First-principles data

NbW2 (I4/mmm) was studied in revPBE, where its density of states within about 0.2 eV of the Fermi level equals 0.399 states/eV per atom and its mean Fermi velocity equals 7.837 10⁵ m/s.